First-principles data

According to r2SCAN with spin–orbit coupling, p-type conduction in Tl₂SiS₃ [P-1] has a Seebeck coefficient at room temperature and a carrier concentration of 1e+18 cm⁻³ of 603 μV/K, a Seebeck coefficient at room temperature and a carrier concentration of 1e+19 cm⁻³ of 405 μV/K, a Seebeck coefficient at room temperature and a carrier concentration of 1e+20 cm⁻³ of 214 μV/K and a Seebeck coefficient at room temperature and a carrier concentration of 1e+21 cm⁻³ of 60 μV/K.
At the r2SCAN+U with spin–orbit coupling level, p-type conduction in La₂CoAlO₆ [R-3] shows a Seebeck coefficient at room temperature and a carrier concentration of 1e+18 cm⁻³ of 792 μV/K, a Seebeck coefficient at room temperature and a carrier concentration of 1e+19 cm⁻³ of 593 μV/K, a Seebeck coefficient at room temperature and a carrier concentration of 1e+20 cm⁻³ of 396 μV/K and a Seebeck coefficient at room temperature and a carrier concentration of 1e+21 cm⁻³ of 206 μV/K.
According to r2SCAN with spin–orbit coupling, n-type carriers in cesium tetrachloroaurate (CsAuCl₄) [C2/c] has a Seebeck coefficient at room temperature and a carrier concentration of 1e+18 cm⁻³ of -698 μV/K, a Seebeck coefficient at room temperature and a carrier concentration of 1e+19 cm⁻³ of -500 μV/K, a Seebeck coefficient at room temperature and a carrier concentration of 1e+20 cm⁻³ of -302 μV/K and a Seebeck coefficient at room temperature and a carrier concentration of 1e+21 cm⁻³ of -104 μV/K.
According to r2SCAN with spin–orbit coupling, holes in La3CuSiS7 [P63] has a Seebeck coefficient at room temperature and a carrier concentration of 1e+18 cm⁻³ of 649 μV/K, a Seebeck coefficient at room temperature and a carrier concentration of 1e+19 cm⁻³ of 451 μV/K, a Seebeck coefficient at room temperature and a carrier concentration of 1e+20 cm⁻³ of 259 μV/K and a Seebeck coefficient at room temperature and a carrier concentration of 1e+21 cm⁻³ of 88 μV/K.
At the r2SCAN with spin–orbit coupling level, n-type carriers in ScAuGe [P6₃mc] (remark: The undoped crystal's own electrons and holes change the coefficient by 10 μV/K or more up to 10²¹ per cm³ at 300 K, up to 10²¹ at 600 K and up to 10²¹ at 900 K, and the second set's often at heavier doping and lower temperature too. Those values, of which some even have their sign reversed, hang on the overlap, and on giving electrons and holes the same relaxation time. r2SCAN can close a real gap. HSE06 gives these bands no gap) shows a Seebeck coefficient at room temperature and a carrier concentration of 1e+18 cm⁻³ of -6 μV/K, a Seebeck coefficient at room temperature and a carrier concentration of 1e+19 cm⁻³ of -7 μV/K, a Seebeck coefficient at room temperature and a carrier concentration of 1e+20 cm⁻³ of -14 μV/K and a Seebeck coefficient at room temperature and a carrier concentration of 1e+21 cm⁻³ of -48 μV/K.
At the r2SCAN with spin–orbit coupling level, p-type conduction in Ag₂GeTeO₆ [R3] (remark: The undoped crystal's own electrons and holes change the coefficient by 10 μV/K or more up to 10¹⁸ per cm³ at 600 K and up to 10¹⁹ at 900 K, and the second set's often at heavier doping and lower temperature too. Those values, of which some even have their sign reversed, hang on the gap, and on giving electrons and holes the same relaxation time. r2SCAN usually makes a gap too narrow. HSE06 gives these bands a gap of 1.97 eV) shows a Seebeck coefficient at room temperature and a carrier concentration of 1e+18 cm⁻³ of 747 μV/K, a Seebeck coefficient at room temperature and a carrier concentration of 1e+19 cm⁻³ of 549 μV/K, a Seebeck coefficient at room temperature and a carrier concentration of 1e+20 cm⁻³ of 351 μV/K and a Seebeck coefficient at room temperature and a carrier concentration of 1e+21 cm⁻³ of 160 μV/K.
At the r2SCAN with spin–orbit coupling level, p-type conduction in HgCdS₂ [P-4m2] (remark: The undoped crystal's own electrons and holes change the coefficient by 10 μV/K or more up to 10¹⁸ per cm³ at 600 K and up to 10¹⁹ at 900 K, and the second set's often at heavier doping and lower temperature too. Those values, of which some even have their sign reversed, hang on the gap, and on giving electrons and holes the same relaxation time. r2SCAN usually makes a gap too narrow. HSE06 gives these bands a gap of 1.22 eV) shows a Seebeck coefficient at room temperature and a carrier concentration of 1e+18 cm⁻³ of 583 μV/K, a Seebeck coefficient at room temperature and a carrier concentration of 1e+19 cm⁻³ of 386 μV/K, a Seebeck coefficient at room temperature and a carrier concentration of 1e+20 cm⁻³ of 200 μV/K and a Seebeck coefficient at room temperature and a carrier concentration of 1e+21 cm⁻³ of 61 μV/K.
At the HSE06 with spin–orbit coupling level, holes in GaMoO4F [P4/nmm] shows a Seebeck coefficient at room temperature and a carrier concentration of 1e+18 cm⁻³ of 598 μV/K, a Seebeck coefficient at room temperature and a carrier concentration of 1e+19 cm⁻³ of 400 μV/K, a Seebeck coefficient at room temperature and a carrier concentration of 1e+20 cm⁻³ of 210 μV/K and a Seebeck coefficient at room temperature and a carrier concentration of 1e+21 cm⁻³ of 82 μV/K.
At the HSE06 with spin–orbit coupling level, n-type carriers in calcium tantalum oxynitride (CaTaO₂N) [Pmc2₁] shows a Seebeck coefficient at room temperature and a carrier concentration of 1e+18 cm⁻³ of -454 μV/K, a Seebeck coefficient at room temperature and a carrier concentration of 1e+19 cm⁻³ of -261 μV/K, a Seebeck coefficient at room temperature and a carrier concentration of 1e+20 cm⁻³ of -112 μV/K and a Seebeck coefficient at room temperature and a carrier concentration of 1e+21 cm⁻³ of -69 μV/K.
According to r2SCAN with spin–orbit coupling, electrons in Ba2MgS3 [Pnma] has a Seebeck coefficient at room temperature and a carrier concentration of 1e+18 cm⁻³ of -405 μV/K, a Seebeck coefficient at room temperature and a carrier concentration of 1e+19 cm⁻³ of -215 μV/K and a Seebeck coefficient at room temperature and a carrier concentration of 1e+20 cm⁻³ of -68 μV/K.
At the HSE06 with spin–orbit coupling level, holes in Ag4ZrSe4 [I-42m] shows a Seebeck coefficient at room temperature and a carrier concentration of 1e+18 cm⁻³ of 582 μV/K, a Seebeck coefficient at room temperature and a carrier concentration of 1e+19 cm⁻³ of 385 μV/K, a Seebeck coefficient at room temperature and a carrier concentration of 1e+20 cm⁻³ of 202 μV/K and a Seebeck coefficient at room temperature and a carrier concentration of 1e+21 cm⁻³ of 77 μV/K.
According to r2SCAN with spin–orbit coupling, n-type carriers in Pd(SO₄)₂ [C2/m] (remark: The undoped crystal's own electrons and holes change the coefficient by 10 μV/K or more up to 10¹⁸ per cm³ at 900 K, and the second set's often at heavier doping and lower temperature too. Those values hang on the gap, and on giving electrons and holes the same relaxation time. r2SCAN usually makes a gap too narrow. HSE06 gives these bands a gap of 2.83 eV) has a Seebeck coefficient at room temperature and a carrier concentration of 1e+18 cm⁻³ of -657 μV/K, a Seebeck coefficient at room temperature and a carrier concentration of 1e+19 cm⁻³ of -460 μV/K, a Seebeck coefficient at room temperature and a carrier concentration of 1e+20 cm⁻³ of -266 μV/K and a Seebeck coefficient at room temperature and a carrier concentration of 1e+21 cm⁻³ of -106 μV/K.
According to r2SCAN with spin–orbit coupling, electrons in Ag2HgSiTeSe3 [Cm] (remark: The undoped crystal's own electrons and holes change the coefficient by 10 μV/K or more up to 10¹⁸ per cm³ at 600 K and up to 10¹⁹ at 900 K, and the second set's often at heavier doping and lower temperature too. Those values hang on the gap, and on giving electrons and holes the same relaxation time. r2SCAN usually makes a gap too narrow. HSE06 gives these bands a gap of 0.81 eV) has a Seebeck coefficient at room temperature and a carrier concentration of 1e+18 cm⁻³ of -220 μV/K, a Seebeck coefficient at room temperature and a carrier concentration of 1e+19 cm⁻³ of -79 μV/K and a Seebeck coefficient at room temperature and a carrier concentration of 1e+20 cm⁻³ of -47 μV/K.
According to r2SCAN with spin–orbit coupling, electrons in hexagonal GaTe [P63/mmc] (remark: The undoped crystal's own electrons and holes change the coefficient by 10 μV/K or more up to 10¹⁸ per cm³ at 600 K and up to 10¹⁹ at 900 K, and the second set's often at heavier doping and lower temperature too. Those values hang on the gap, and on giving electrons and holes the same relaxation time. r2SCAN usually makes a gap too narrow. HSE06 gives these bands a gap of 0.78 eV) has a Seebeck coefficient at room temperature and a carrier concentration of 1e+18 cm⁻³ of -428 μV/K, a Seebeck coefficient at room temperature and a carrier concentration of 1e+19 cm⁻³ of -236 μV/K and a Seebeck coefficient at room temperature and a carrier concentration of 1e+20 cm⁻³ of -83 μV/K.
At the r2SCAN with spin–orbit coupling level, p-type conduction in indium tantalate (InTaO₄) [C2/m] shows a Seebeck coefficient at room temperature and a carrier concentration of 1e+18 cm⁻³ of 705 μV/K, a Seebeck coefficient at room temperature and a carrier concentration of 1e+19 cm⁻³ of 506 μV/K, a Seebeck coefficient at room temperature and a carrier concentration of 1e+20 cm⁻³ of 309 μV/K and a Seebeck coefficient at room temperature and a carrier concentration of 1e+21 cm⁻³ of 121 μV/K.
At the r2SCAN with spin–orbit coupling level, n-type carriers in Ca₃AsP [P2₁/c] (remark: The undoped crystal's own electrons and holes change the coefficient by 10 μV/K or more up to 10¹⁸ per cm³ at 900 K, and the second set's often at heavier doping and lower temperature too. Those values hang on the gap, and on giving electrons and holes the same relaxation time. r2SCAN usually makes a gap too narrow. HSE06 gives these bands a gap of 1.48 eV) shows a Seebeck coefficient at room temperature and a carrier concentration of 1e+18 cm⁻³ of -506 μV/K, a Seebeck coefficient at room temperature and a carrier concentration of 1e+19 cm⁻³ of -326 μV/K, a Seebeck coefficient at room temperature and a carrier concentration of 1e+20 cm⁻³ of -203 μV/K and a Seebeck coefficient at room temperature and a carrier concentration of 1e+21 cm⁻³ of -86 μV/K.